{"compound": "Ni(CH3CH(CH3)NC(CH2)NCH(CH3)CH3)(iPr-amd) adsorbed on Ni/Si-terminated NiSi(111)", "system": "iPr-amd: N,N'-diisopropylacetamidinate", "method": "rev-vdW-DF2", "remark": "this method missed its lab check; some starts fell apart, so it may be short-lived", "energy of formation from Ni(s), CH₄(g), NH₃(g) and H₂(g) [eV]": 10.86}
{"compound": "pristine amorphous HfO₂", "system": "reaction MoOCl4 → MoOCl3* + Cl*, 1.19 nm² periodic slab, gas held at 10 Pa", "method": "transition-state theory on optB88-vdW//r²SCAN+rVV10", "remark": "r2SCAN+rVV10 missed its lab check on sticking probabilities; an upper limit; no saddle was found; one patch of a glass that a learned potential made", "decadic logarithm of the reaction probability per incident molecule at 250 °C": 0.0}
{"compound": "added carbon atom in amorphous TaN", "system": "averaged over structural models, ZPE neglected", "method": "DFT-r2SCAN", "remark": "not checked against measurements; a most stable site has a host atom moved to another place, and a lower one may have been missed; leaves out a cell with no converged saddle; for H in metallic glasses such barriers are mostly above the measured ones; a learned potential made the glass", "diffusion barrier [eV]": 3.83}
{"compound": "surface scission of the Co–CH₃N(CH₂)CH₂CH₂N(CH₃)CH₃ bond, Co(CH₃N(CH₂)CH₂CH₂N(CH₃)CH₃)* → Co* + CH₃N(CH₂)CH₂CH₂N(CH₃)CH₃*, on CoSi(100) with mixed Co/Si termination", "method": "RPBE//rev-vdW-DF2", "remark": "this method puts whole depositions too far uphill", "ΔE of reaction with adsorbates at infinite separation [eV]": 0.78}